Calculated properties

r2SCAN (VASP) run on Au [Fm-3m], In on Au's site at the intrinsic stacking fault on (111) (remark: not checked against measurements) finished: segregation energy at the site closest to the fault plane (negative = bound) = -0.065 eV
DFT-r2SCAN run on N2OSi2 [Cmc2_1], oxygen divacancy, charge +2, atom: Si with 3 N at 1.75 to 1.77 Å, 1.4 Å from the defect (remark: the vacancy's electrons may be shared out unevenly) finished: Si Bader charge q (ground state) = 2.30 e, defect-induced change in the Bader charge on silicon = -0.83 e
DFT-HSE06 run on β-N4Si3, Sc-for-Si substitution, most stable configuration of each charge state (remark: the supercell may bias an open shell's anisotropy; not checked against measurements) finished: defect level E(0/-1) − Ev, hydrostatic strain with ΔV/V₀ = -1.5% = 0.587 eV, defect level E(0/-1) − Ev, hydrostatic strain with ΔV/V₀ = +1.5% = 0.593 eV, ε(0/-1) − E_VBM at -2% biaxial (001) strain = 0.454 eV, ε(0/-1) − E_VBM at +2% biaxial (001) strain = 0.745 eV, (0/-1) charge transition level above the VBM at -1% strain under uniaxial stress along [100], most favorable defect orientation = 0.576 eV, (0/-1) charge transition level above the VBM at +1% strain under uniaxial stress along [100], most favorable defect orientation = 0.622 eV
DFT-r2SCAN run on ordered Hf0.5Zr0.5O2 [P2_1], As interstitial, ordered alloy finished: closest arsenic–oxygen distance, charge state +5 = 1.81 angstrom, closest arsenic–oxygen distance, charge state +3 = 1.74 angstrom, closest arsenic–oxygen distance, charge state +1 = 1.85 angstrom, closest arsenic–oxygen distance, charge state -1 = 1.87 angstrom
LAK on r2SCAN geometries run on a-InGaZnO (In:Ga:Zn = 3:2:1), In atom (bonded to 4 O; to 5 O without the defect; 2.53 Å from the defect) at an O vacancy (charge +2; the missing O was bonded to 3 In and 1 Ga; nearest metals In at 2.1 Å, In at 2.5 Å, In at 2.5 Å, Ga at 2.8 Å and Ga at 3.7 Å) (remark: such values missed their lab check, which had only other elements; a learned potential made the glass) finished: ¹¹⁵In nuclear quadrupole coupling constant (C_Q) = 224 MHz
r2SCAN+rVV10 run on Ruddlesden–Popper (RP) compound Sr2HfO4, coherently strained (001) film, biaxial ε∥ = +2%, P42/ncm symmetry (remark: not checked against measurements) finished: average Sr bond length = 2.618 angstrom, minimum first-shell bond length R_min of Sr = 2.394 angstrom, ECoN(Sr) = 6.4, max. Sr displacement from ideal site = 0.16 angstrom, average Hf bond length = 2.093 angstrom, minimum first-shell bond length R_min of Hf = 2.071 angstrom
HSE06 on r2SCAN geometries run on a-InGaZnO (In:Ga:Zn = 4:1:1), In atom (bonded to 5 O; 3.09 Å from the defect) at interstitial H (charge -1; as H on metal; nearest metals In at 1.9 Å, In at 2.0 Å, Ga at 2.8 Å, In at 3.0 Å and In at 3.1 Å) (remark: such values missed their lab check, which had only other elements; a learned potential made the glass; usually not the lowest form at this charge) finished: ¹¹⁵In nuclear quadrupole coupling constant (C_Q) = -182 MHz
transition-state theory on rev-vdW-DF2//r2SCAN+rVV10 run on bare Ru(0001), reaction [C4H9S]* + Hf(OtBu)4 → OtBu* + [C4H9S]Hf(OtBu)3 (Hf(OtBu)4 = tetrakis(tert-butoxo)hafnium) at a full inhibitor layer of butanethiol (bound by BuSH → C4H9S* + ½ H2; 5.7 per nm²), less one molecule per cell,, 1.57 nm² cell, gas at 10 Pa (remark: not checked against measurements; a surface atom is drawn up, over an unknown barrier; an inhibitor lifts off the surface, over an unknown barrier; from a constrained structure, not a true saddle; with estimated vibrations) finished: log10 of the rate constant from the adsorbed state in s⁻¹ at 250 °C = -52.9
rev-vdW-DF2 run on formation of Mo(NH)Cl3* and H* from Mo(NH2)Cl3* on the Mo/N-terminated β-Mo2N(001) slab finished: dTS(N-H), breaking bond = 1.44 angstrom, magnitude of the imaginary frequency at the transition state in the rigid-slab approximation = 1341 1/cm, net Bader charge on the adsorbate in the activated complex = -1.31 e, ZPE(TS) − ZPE(reactant state) = -0.22 eV
DFT-PBEsol run on TiO2 (structure type: anatase), (001) thin film, in-plane strain 50% of that for lattice matching to CaRuO3, film space group I41/amd (remark: not checked against measurements) finished: strain energy relative to the unstrained cell = 1.5 meV per formula unit, average in-plane stress (tensile positive) = 1.4 GPa, epitaxial strain (biaxial, positive if tensile) = 0.51 %
PBE0-D3(BJ) on r2SCAN+rVV10 geometries run on organosilicate glass (SiCOH) with 25% of its bridges as Si-CH2-Si (Si32C16O48H32 model), one CO molecule, energetically preferred site in one glass model, centered 3.36 Å from the nearest atom of the unperturbed network, closest approach C–H at 2.92 Å (remark: not checked against measurements; the glass is a bond-switching model) finished: solution energy (relative to the free gas, negative if bound) = -0.32 eV
CCSD(T)//ωB97X-D3(BJ) run on dissociative attachment of a free electron to IrOCl3 (gas phase, products IrCl3⁻ and O) (remark: not checked against measurements; a large triples correction; a ground state's spin is unsure) finished: thermochemical threshold at 0 K = 0.51 eV
PBE0-D3(BJ)//ωB97X-D3(BJ) run on gas-phase ion-pair formation e⁻ + Si(nBu)Cl2 → Si(nBu)Cl⁺ + Cl⁻ + e⁻ (remark: not checked against measurements) finished: thermochemical threshold at 0 K = 7.69 eV
DFT-HSE06 run on InAl7N8 [Cm], Ag on Al's site, an ordered alloy, on the 2a site with 4 N neighbours at a mean 1.91 Å (remark: this charge state isn't settled) finished: closest silver–nitrogen distance, charge state +1 = 2.15 angstrom, Ag off-site displacement, q = +1 = 0.03 angstrom, closest silver–nitrogen distance, charge state 0 = 2.14 angstrom, Ag off-site displacement, q = 0 = 0.01 angstrom, closest silver–nitrogen distance, charge state -2 = 2.26 angstrom, Ag off-site displacement, q = -2 = 0.11 angstrom
B2GP-PLYP-D3(BJ)//ωB97X-D3(BJ) run on gas-phase dissociative electron attachment e⁻ + MgCp(NHMe) → Mg(NHMe)⁻ + Cp (remark: not checked against measurements) finished: thermochemical threshold at 0 K = 2.59 eV
transition-state theory on optB88-vdW//r2SCAN+rVV10 run on W(110) (clean surface), pinacolborane adsorbed, 1.13 nm² periodic slab model (remark: not checked against measurements) finished: activation energy of non-dissociative desorption at 250 °C (Arrhenius) = 1.80 eV, lg(k_des/s⁻¹), molecular desorption, T = 150 °C = -3.7, lg(k_des/s⁻¹), molecular desorption, T = 250 °C = 0.4, lg(k_des/s⁻¹), molecular desorption, T = 350 °C = 3.2, lg(k_des/s⁻¹), molecular desorption, T = 450 °C = 5.1